[r2SCAN+rVV10, for the best-conducting or the mean polarisation] Cu2GeTe3 (Pm) (remark: above a zero of ε1 at 1.89 eV that is too damped to count): energy of the lowest plasmon for the best-conducting or the mean polarisation = 16.17 eV